Computed values

Within HSE06 hybrid DFT, oxygen interstitial near the interface between orthorhombic Hf0.5Zr0.5O2(100) and amorphous SiO2 (5.6 Å into the orthorhombic Hf0.5Zr0.5O2 from interface 2, bonded to 2 Hf + 1 O at charge 0, bonded to 2 Hf + 1 Zr at charge -2) (remark: one site in one model; shallow levels aren't counted) is found to have an equilibrium defect charge state for EF at the orthorhombic Hf0.5Zr0.5O2 VBM of 0.00 e and a most stable charge state for EF at the conduction band minimum of orthorhombic Hf0.5Zr0.5O2 of -2 e.
Within HISS, hydrogen interstitial near the interface between orthorhombic Hf0.5Zr0.5O2(100) and amorphous Al2O3 (3.6 Å into the amorphous Al2O3 from interface 1, bonded to 1 O at charge +1, bonded to 2 Al at charge -1) (remark: one site in one model; shallow levels aren't counted; includes a wider rearrangement of the stack) is found to have an equilibrium defect charge state for EF at the orthorhombic Hf0.5Zr0.5O2 VBM of 1 e and a most stable charge state for EF at the conduction band minimum of orthorhombic Hf0.5Zr0.5O2 of -1 e.